| formula | case | theory | remark | electron-impact TICS at 10 eV [Å²] | electron-impact TICS at 12 eV [Å²] | electron-impact TICS at 15 eV [Å²] | electron-impact TICS at 20 eV [Å²] | electron-impact TICS at 30 eV [Å²] | electron-impact TICS at 50 eV [Å²] |
|---|---|---|---|---|---|---|---|---|---|
| gaseous Si(CH2SiMe3)(OMe)3 | name: trimethoxy(trimethylsilylmethyl)silane | binary-encounter-Bethe (BEB) theory on Hartree-Fock orbitals with an ωB97M-V threshold | not checked against measurements | 0.0243 | 0.407 | 2.47 | 8.60 | 18.4 | 26.9 |
| gaseous ZnEt2(NH3) | name: amminediethylzinc | binary-encounter-Bethe (BEB) theory on Hartree-Fock orbitals with an ωB97M-V threshold | not checked against measurements | 0.462 | 1.13 | 2.80 | 6.50 | 12.0 | 16.6 |
| gaseous SnCl3(NMe2) | name: trichloro(dimethylamido)tin | binary-encounter-Bethe (BEB) theory on Hartree-Fock orbitals with an ωB97M-V threshold | not checked against measurements | 0.146 | 0.446 | 2.00 | 6.50 | 12.9 | 18.3 |
| gaseous SeH(SMe) | name: hydrido(methanethiolato)selenium | binary-encounter-Bethe (BEB) theory on Hartree-Fock orbitals with an ωB97M-V threshold | not checked against measurements | 0.231 | 1.07 | 2.59 | 5.25 | 8.62 | 11.0 |
| gaseous SnMe(CF3) | name: methyl(trifluoromethyl)tin | binary-encounter-Bethe (BEB) theory on Hartree-Fock orbitals with an ωB97M-V threshold | not checked against measurements | 0.235 | 0.737 | 1.55 | 3.38 | 6.67 | 9.69 |
| gaseous IrMeF | name: fluoro(methyl)iridium | binary-encounter-Bethe (BEB) theory on Hartree-Fock orbitals with an ωB97M-V threshold | not checked against measurements; Hartree-Fock's electronic state may differ from DFT's; a ground state's spin is unsure | 0.123 | 0.484 | 1.43 | 3.31 | 6.21 | 8.72 |
| gaseous IrH3 | name: iridium trihydride | binary-encounter-Bethe (BEB) theory on Hartree-Fock orbitals with an ωB97M-V threshold | not checked against measurements; its ionization threshold is unsure; Hartree-Fock's electronic state may differ from DFT's; may be too high, from the shift of the highest orbital | 0.396 | 1.13 | 2.58 | 4.81 | 7.35 | 8.98 |
| gaseous Ge(vinyl)4 | name: tetravinylgermane | binary-encounter-Bethe (BEB) theory on Hartree-Fock orbitals with an ωB97M-V threshold | not checked against measurements | 0.139 | 1.40 | 4.02 | 8.79 | 16.0 | 21.7 |